Relaxed structures from a DFT study of Ba on Hf's site next to F on O's site in HfO2 (P21/c); on the O site with 3 Hf at a mean 2.08 Å

They can include metastable forms, forms that only their symmetry keeps from distorting, and reference structures, such as a clean host or a free molecule. Many lattices were held, and may come from another functional. Learned potentials proposed many of the starting structures, and made any amorphous part.

A supercell with the defect (1 Ba, 1 F, 47 Hf and 95 O atoms, net moment 1 μB), relaxed in HSE06:
144
Lattice="-4.2489 10.3633 -5.2169 4.2489 10.3633 5.2169 11.0918 -5.1816 -5.2374" pbc="T T T"
Ba 7.998 5.112 -9.033
O 6.09 6.57 -7.847
O 6.467 3.653 -7.661
O 6.703 9.037 -7.741
O 8.467 0.864 -7.046
O 3.342 6.012 -7.034
O 8.48 11.245 -7.049
Hf 5.095 4.961 -6.766
O 8.603 6.08 -6.777
Hf 5.107 10.117 -6.772
Hf 7.28 2.341 -6.294
Hf 7.296 7.517 -6.297
Hf 2.239 7.554 -6.344
O 9.021 3.441 -6.054
O 9.013 -1.698 -6.036
O 3.9 3.46 -6.001
O 3.936 8.612 -6.048
O -1.291 8.695 -5.981
O 9.014 8.661 -6.004
O 10.844 -3.831 -5.499
O 10.855 1.249 -5.351
O 0.669 6.392 -5.382
O 10.842 11.531 -5.351
O 5.732 1.242 -5.331
O 5.731 6.412 -5.292
O 10.918 6.46 -5.265
O 0.593 11.625 -5.311
O 5.701 11.598 -5.349
O 6.226 3.915 -5.088
O 1.119 9.07 -5.143
O 6.212 9.097 -5.123
O 8.04 1.707 -4.401
O 2.93 6.909 -4.425
O 7.998 12.045 -4.448
O 2.904 12.092 -4.426
F -2.155 12.423 -4.392
O 8.002 6.954 -4.338
Hf -0.418 7.789 -4.304
Hf 4.647 13.146 -4.157
Hf 9.674 13.122 -4.161
Hf 9.813 -2.436 -4.144
Hf 4.665 2.799 -4.143
Hf 9.744 2.798 -4.133
Hf 4.654 7.983 -4.142
Hf 9.743 7.99 -4.126
Hf -0.308 13.284 -4.117
Hf 6.892 0.183 -3.694
Hf 11.992 0.201 -3.704
Hf 1.808 5.383 -3.704
Hf 6.863 5.398 -3.693
Hf 11.99 5.414 -3.671
Hf 1.731 10.587 -3.697
Hf 6.849 10.552 -3.703
Hf 11.954 10.551 -3.716
Hf 6.874 15.751 -3.719
O 8.612 -0.902 -3.429
O 3.497 4.313 -3.414
O 8.591 4.329 -3.442
O 3.475 9.509 -3.445
O 8.58 9.493 -3.409
O 3.494 14.684 -3.445
O 8.559 14.662 -3.432
O -0.87 9.432 -3.25
O 10.414 1.321 -2.751
O 10.392 11.604 -2.761
O 5.311 1.313 -2.716
O 5.297 6.521 -2.713
O 10.401 6.511 -2.713
O 0.234 6.551 -2.74
O 5.305 11.685 -2.745
O 0.213 11.794 -2.685
O 5.31 16.88 -2.748
O 5.79 -1.346 -2.515
O 5.788 3.83 -2.494
O 10.86 3.841 -2.505
O 0.672 3.875 -2.522
O 5.776 9.02 -2.513
O 10.902 9.009 -2.516
O 5.787 14.185 -2.516
O 0.721 14.271 -2.492
O 0.918 9.147 -2.312
O 7.615 0.828 -1.808
O 2.517 6.035 -1.811
O 7.586 6.019 -1.774
O 12.724 6.079 -1.838
O 7.609 11.225 -1.816
O 2.527 11.268 -1.828
O 2.537 16.425 -1.801
O 2.483 0.875 -1.735
Hf 4.214 10.16 -1.553
Hf 4.247 15.302 -1.575
Hf 4.218 -0.213 -1.53
Hf -0.926 4.969 -1.521
Hf 4.249 4.97 -1.531
Hf 9.321 4.967 -1.532
Hf 9.329 10.146 -1.546
Hf -0.918 15.311 -1.51
Hf -0.842 10.184 -1.324
Hf 1.297 2.448 -1.179
Hf 6.461 2.347 -1.109
Hf 11.508 2.368 -1.113
Hf 6.442 7.563 -1.094
Hf 11.554 7.563 -1.084
Hf 6.457 12.734 -1.089
Hf 1.352 12.76 -1.069
Hf 1.254 17.905 -1.132
Hf 1.361 7.502 -1.042
O 8.164 3.419 -0.845
O 3.094 3.472 -0.816
O 13.094 3.535 -0.811
O 3.052 8.644 -0.801
O 8.161 8.635 -0.814
O 3.067 13.83 -0.826
O 4.885 6.447 -0.107
O 9.987 6.44 -0.123
O 4.889 11.621 -0.144
O 0.009 19.232 -0.128
O 0.265 3.933 0.092
O 10.421 3.921 0.105
O 5.414 3.959 0.111
O 5.364 9.121 0.087
O 10.471 9.103 0.097
O 0.256 14.253 0.121
O 5.373 14.286 0.1
O 0.23 9.096 0.188
O 2.092 6.889 0.802
O 7.184 6.94 0.809
O 12.311 6.887 0.781
O 2.115 12.072 0.796
O 7.188 12.083 0.816
O 2.001 17.337 0.822
Hf 3.807 8.003 1.067
Hf 8.912 7.993 1.07
Hf 3.799 13.177 1.053
Hf 6.046 5.441 1.535
Hf 6.009 10.576 1.512
O 2.664 4.345 1.798
O 2.603 9.481 1.813
O 7.732 9.499 1.824
O 2.633 14.706 1.781
O 4.48 11.725 2.434
O 4.45 6.541 2.491
O 4.939 9.05 2.661
Hf 3.32 10.133 3.675
